Simulation summary

| Formula | Space group | Case | Theory | Result |
|---|---|---|---|---|
| C3ScTa2 | P-3m1 | (01-12) surface, slab: large | learned potential, on a structure that it relaxed and DFT didn't | H adsorption energy from a machine-learned potential (geometry optimized with that potential, not DFT) -0.53 eV |
| V2CuGa4 | P4/mbm | (100) surface, slab: large | learned potential, on a structure that it relaxed and DFT didn't | H adsorption energy from a machine-learned potential (geometry optimized with that potential, not DFT) -0.90 eV; S adsorption energy from a machine-learned potential (geometry optimized with that potential, not DFT) -2.50 eV; adsorption energy of H relative to that of S from a machine-learned potential, on a structure relaxed with that potential rather than DFT 1.59 eV |
| Ag2Ru2Zr3 | I4/mmm | (001) surface, slab: large | learned potential, on a structure that it relaxed and DFT didn't | H adsorption energy from a machine-learned potential (geometry optimized with that potential, not DFT) -0.11 eV; CO adsorption energy from a machine learning potential (structure relaxed with that potential, not DFT) -0.17 eV; E_ads(H) − E_ads(CO) (ML potential energies and geometry, not DFT-relaxed) 0.05 eV |
| FeIrMg | P4/nmm | (001) surface | learned potential, on a structure that it relaxed and DFT didn't | H adsorption energy from a machine-learned potential (geometry optimized with that potential, not DFT) -0.12 eV |
| GeRh16V4Zn19 | Pm | (001) surface | learned potential, on a structure that it relaxed and DFT didn't | H adsorption energy from a machine-learned potential (geometry optimized with that potential, not DFT) -0.31 eV; CO adsorption energy from a machine learning potential (structure relaxed with that potential, not DFT) -0.27 eV; E_ads(H) − E_ads(CO) (ML potential energies and geometry, not DFT-relaxed) -0.04 eV |
| Pt2SbTe | P-6m2 | (10-11) surface | learned potential, on a structure that it relaxed and DFT didn't | H adsorption energy from a machine-learned potential (geometry optimized with that potential, not DFT) 0.08 eV |
| Au3OsPd8Sn12 | P2/m | (031) surface | learned potential, on a structure that it relaxed and DFT didn't | H adsorption energy from a machine-learned potential (geometry optimized with that potential, not DFT) -0.35 eV; S adsorption energy from a machine-learned potential (geometry optimized with that potential, not DFT) -0.66 eV; adsorption energy of H relative to that of S from a machine-learned potential, on a structure relaxed with that potential rather than DFT 0.31 eV |
| Au6Ta8W7 | Fmmm | (001) surface | learned potential, on a structure that it relaxed and DFT didn't | H adsorption energy from a machine-learned potential (geometry optimized with that potential, not DFT) -0.04 eV |
| AlPd5Te2 | I4/mmm | (001) surface | learned potential, on a structure that it relaxed and DFT didn't | H adsorption energy from a machine-learned potential (geometry optimized with that potential, not DFT) 0.05 eV; SH adsorption energy from a machine learning potential (structure relaxed with that potential, not DFT) 0.42 eV; E_ads(H) − E_ads(SH) (ML potential energies and geometry, not DFT-relaxed) -0.37 eV |
| FeIr2Zn2 | I4/mmm | (001) surface | learned potential, on a structure that it relaxed and DFT didn't | H adsorption energy from a machine-learned potential (geometry optimized with that potential, not DFT) 0.05 eV |
| Pt9Rh3Y4 | Pm-3m | (111) surface | learned potential, on a structure that it relaxed and DFT didn't | H adsorption energy from a machine-learned potential (geometry optimized with that potential, not DFT) -0.80 eV |
| Mg3Sc2Sn3 | P63/mcm | (10-12) surface, slab: large | learned potential, on a structure that it relaxed and DFT didn't | H adsorption energy from a machine-learned potential (geometry optimized with that potential, not DFT) -0.41 eV; N adsorption energy from a machine-learned potential (geometry optimized with that potential, not DFT) -1.55 eV; adsorption energy of H relative to that of N from a machine-learned potential, on a structure relaxed with that potential rather than DFT 1.15 eV |
| LaAg2Cd8Tl | I41/amd | (210) surface, slab: large | learned potential, on a structure that it relaxed and DFT didn't | H adsorption energy from a machine-learned potential (geometry optimized with that potential, not DFT) -0.04 eV |
| B8IIr8 | C2/m | (001) surface | learned potential, on a structure that it relaxed and DFT didn't | H adsorption energy from a machine-learned potential (geometry optimized with that potential, not DFT) -0.14 eV; S adsorption energy from a machine-learned potential (geometry optimized with that potential, not DFT) -0.50 eV; Cl adsorption energy from a machine-learned potential (geometry optimized with that potential, not DFT) -0.77 eV |
| CNTa2 | I41/amd | (100) surface, slab: large | learned potential, on a structure that it relaxed and DFT didn't | H adsorption energy from a machine-learned potential (geometry optimized with that potential, not DFT) -0.22 eV; S adsorption energy from a machine-learned potential (geometry optimized with that potential, not DFT) -1.23 eV; adsorption energy of H relative to that of S from a machine-learned potential, on a structure relaxed with that potential rather than DFT 1.02 eV |
| Al2Ni3 | I4/mmm | (110) surface | learned potential, on a structure that it relaxed and DFT didn't | H adsorption energy from a machine-learned potential (geometry optimized with that potential, not DFT) -0.49 eV; OH adsorption energy from a machine learning potential (structure relaxed with that potential, not DFT) -0.64 eV; E_ads(H) − E_ads(OH) (ML potential energies and geometry, not DFT-relaxed) 0.15 eV |
| ZrTaC2 | R-3m | (10-14) surface, slab: large | learned potential, on a structure that it relaxed and DFT didn't | H adsorption energy from a machine-learned potential (geometry optimized with that potential, not DFT) -0.03 eV; S adsorption energy from a machine-learned potential (geometry optimized with that potential, not DFT) -1.08 eV; adsorption energy of H relative to that of S from a machine-learned potential, on a structure relaxed with that potential rather than DFT 1.06 eV |